First-principles data

According to PET-OMat-S (machine-learned potential), trigonal ZnBe₂BaB₂O₆F₂ (P3̄) has a cell volume per atom of 11 Å^3/atom.

According to PBEsol, orthorhombic HfY₃N₄ (Cmmm) has a cell volume per atom of 13 Å^3/atom.

According to rev-vdW-DF2, AuC6F5 (Cmcm) has a cell volume per atom of 13 Å^3/atom.

At the r2SCAN level, LiHfIrGe (F-43m) shows a cell volume per atom of 15 Å^3/atom.